Task: estimate the DFT (PBEsol) result for TaMn2Ga in P4/mmm.
Answer: density of states within about 0.4 eV of the Fermi energy 0.706 states/eV per atom, spin polarization around the Fermi energy -59.23 % and maximum site-projected spin moment 1.240 Bohr magnetons

Task: estimate the DFT (PBEsol) result for Cs₄AuCuAs₂ in C2/m.
Answer: calculated maximum gap around the Fermi energy 0.798 eV and calculated gap between the highest occupied and lowest unoccupied levels 0.798 eV

Task: estimate the DFT (PBEsol) result for a (001) slab of Au₆Ag₅Cu in Immm (d_slab = 12.1 Å) (remark: doubtful).
Answer: density of states within about 0.2 eV of the Fermi energy 0.303 states/eV per atom

Q: What does DFT (r2SCAN) give for a (010) slab of In₅PAs₃Sb in Imm2 (d_slab = 8.7 Å)?
A: The ionization potential (IP) is 4.92 eV.